Calculated properties

Task: estimate the DFT (PBEsol) result for Ba2InTe4 (P21/m, No. 11) ((001) in-plane biaxial strain of +2%).
Answer: density of states within about 0.4 eV of the Fermi energy 0.093 states/eV per atom, total energy per atom referenced to zero strain 4.348 meV/atom and ⟨σ∥⟩ (tension positive) 0.969 GPa

Q: What does hybrid DFT (HSE06) give for La2Lu2SiGeO (Cmmm, No. 65)?
A: The density of states within about 0.4 eV of the Fermi energy is 0.596 states/eV per atom.

Q: What does hybrid DFT (HSE06) give for Ta4V2Ge5 (Ibam, No. 72)?
A: The density of states within about 0.4 eV of the Fermi energy is 0.431 states/eV per atom.

Task: estimate the DFT (LDA) result for TiMo3S2Te6 (P3m1) (at 4.5 GPa).
Answer: density of states within about 0.4 eV of the Fermi energy 0.353 states/eV per atom

Task: estimate the DFT (PBEsol) result for FeIrO4 (I41md, No. 109).
Answer: density of states within about 0.4 eV of the Fermi energy 0.528 states/eV per atom and largest on-site spin moment 1.073 μ_B

Task: estimate the WC result for Ni3PO7 (R3m, No. 160) (remark: not the ground state; doubtful).
Answer: density of states within about 0.4 eV of the Fermi energy 0.668 states/eV per atom

Q: What does r2SCAN+rVV10 give for MoAl5 (P6322)?
A: The density of states within about 0.4 eV of the Fermi energy is 0.175 states/eV per atom and the total-energy difference E − E_P321 is -6.27 meV/atom.

Q: What does hybrid DFT (HSE06) give for Ti4Rh4As3P (Pm, No. 6)?
A: The density of states within about 0.4 eV of the Fermi energy is 0.206 states/eV per atom.

Task: estimate the r2SCAN-L result for MgCu2ZnO4 (C2).
Answer: density of states within about 0.4 eV of the Fermi energy 0.246 states/eV per atom, spin polarisation in the vicinity of the Fermi level -2.20 % and largest on-site spin moment 0.610 μ_B

Q: What does TM give for VTi5C6 (C2/m, No. 12) (+1.5% (100) biaxial strain, out-of-plane dimension fixed)?
A: The density of states within about 0.4 eV of the Fermi energy is 0.263 states/eV per atom.

Q: What does mTASK give for SrCaAu2In8 (Pmm2, No. 25)?
A: The density of states within about 0.4 eV of the Fermi energy is 0.348 states/eV per atom.

Q: What does DFT (PBEsol) give for TaNi3AlGa (Pmm2, No. 25)?
A: The density of states within about 0.4 eV of the Fermi energy is 0.669 states/eV per atom and the ΔE relative to the Pmmm configuration is 1.209 meV/atom.